Calculated properties

| Compound | System | Functional | Remark | Result |
|---|---|---|---|---|
| amorphous In-Ga-Zn oxide (In:Ga:Zn = 5:1:6) | O atom (bonded to 1 Ga and 2 Zn; 2.43 Å from the defect) at an O vacancy holding one H (charge -1; as H on metal; the missing O was bonded to 1 In, 1 Ga and 2 Zn; nearest metals Zn at 1.9 Å, Ga at 1.9 Å, In at 2.2 Å, Zn at 2.3 Å and Zn at 3.4 Å) | HSE06 on r²SCAN geometries | such values missed their lab check; a learned potential made the glass; it may ionize in a larger cell; metals trap two of the electrons, and in HSE06 such forms are almost never as stable as charge +1 | ¹⁷O C_Q 4.02 MHz |
| Mo (bcc) sigma-5 (310)[001] symmetric tilt boundary containing S | one solute atom per 0.78 nm² | PBEsol | only its sign in r2SCAN was checked against measurements | Rice-Wang ΔW_sep per solute, most favorable free-surface site on either side of the fracture (< 0 embrittling) -2.28 eV |
| reaction Ge(SiH3)(OH)2-SiH3 + HF + CH3COOH (aq, Ge-Si cleavage, SiGe cluster model) | 3 further explicit waters, etchant at 1 mol/L, its parts already together, associative path | PBE0-D3(BJ)/SMD//B3LYP-D4 | this method missed its lab check | G_rel of the reactant complex (RC) at 25 °C, with the infinitely separated reactants set to zero 19.4 kJ mol⁻¹; Gibbs free energy of the first transition state (Ge-F bond formation and 2 H transfers) relative to the separated reactants at 25 °C 71.9 kJ mol⁻¹; ΔG_IM relative to the sum of the isolated reactants (adduct intermediate, T = 25 °C) 44.8 kJ mol⁻¹; ΔG_TS2 (Ge-Si breaking + H transfer, T = 25 °C, relative to the free reactants) 139.8 kJ mol⁻¹; relative Gibbs energy of the post-reaction complex (25 °C, separated reactants as zero) -4.1 kJ mol⁻¹ |
| decomposition of surface-bound cyclo[CH(SiI3)CHCHCHCH] to surface cyclopentadienyl and surface SiI3 on NiSi2(111) terminated by Si | - | rev-vdW-DF2 | this method missed its lab check; a lower path, on which other bonds change too, may exist | forward barrier E_a,fwd, referenced to the adsorbed reactant 1.42 eV; transition-state energy relative to the gas-phase reactant -0.27 eV |